Formula; Symmetry; System; experiment; Functional; Remark; Result
LiAgTa2O6; R32, rhombohedral; (0001)-plane biaxial strain: +3%, cell clamped out of plane; -; GGA-PBEsol; doubtful; hole mass (harmonic mean over directions) 2.005 m_e
2H-silicon carbide; -; (10-10)-plane biaxial strain: -0.8%; SiC (6H, P63mc): hole mass = 1 m_e (p-type, Hall measurements); GGA-PBEsol; -; "hole mass (harmonic mean over directions) 0.739 m_e; energy relative to the unstrained cell 2.691 meV/atom; mean in-plane stress, positive in tension -4.540 GPa"
MoSeTe; Pm, monoclinic; (001)-plane biaxial strain: +1.6%, cell clamped out of plane; -; rev-vdW-DF2; -; "hole mass (harmonic mean over directions) 1.381 m_e; energy relative to the unstrained cell 6.162 meV/atom; mean in-plane stress, positive in tension 2.732 GPa"
Cd3HgZn2Te6; P3m1; -; -; BLYP; -; hole mass (harmonic mean over directions) 0.135 m_e
Al2Se3 (aluminum selenide); R3, rhombohedral; (0001)-plane biaxial strain: +0.75%; -; GLLB-SC; doubtful; hole mass (harmonic mean over directions) 1.438 m_e
Rb2CuSbCl6; Fm-3m, cubic; -; -; optB88-vdW; -; hole mass (harmonic mean over directions) 0.397 m_e
PbGe2C3; P3m1; -; -; GGA-PBEsol; -; "hole mass (harmonic mean over directions) 0.253 m_e; shear modulus (Hill average) 104.2 GPa; Young's modulus (Hill average) 252.5 GPa; elastic constant C11 297.6 GPa; elastic constant C12 71.82 GPa"
PbSe (lead selenide); -; ultrathin sheet; -; r²SCAN; -; hole mass (harmonic mean over directions) 0.149 m_e
PbTiO3 (lead titanate); -; ultrathin sheet; -; DFT-LDA; doubtful; hole mass (harmonic mean over directions) 1.898 m_e
Sb2Se2Te; -; sheet, -1.6% biaxial strain in its plane; -; GLLB-SC; -; hole mass (harmonic mean over directions) 0.243 m_e
monoclinic hafnium oxide; P21/c, monoclinic; (010)-plane biaxial strain: -1.5%; -; GGA-PBE; doubtful; "hole mass (harmonic mean over directions) 3.425 m_e; energy relative to the unstrained cell 4.504 meV/atom"
Ga6AlN7; C2/m, monoclinic; (100)-plane biaxial strain: +1%; -; DFT-LDA; doubtful; hole mass (harmonic mean over directions) 0.838 m_e